Computed values

When V3TcO6 (No. 146) is calculated with r2SCAN+U, the bulk elastic modulus is 207 GPa.